Au2SbZn (space group R-3m, #166) by DFT-r2SCAN → Au–Zn nearest-neighbor distance 2.63 angstrom, Au–Sb nearest-neighbor distance 2.90 angstrom
F15ScZr3 (space group R-3c, #167) by DFT-r2SCAN → ΔEf -4.09 eV/atom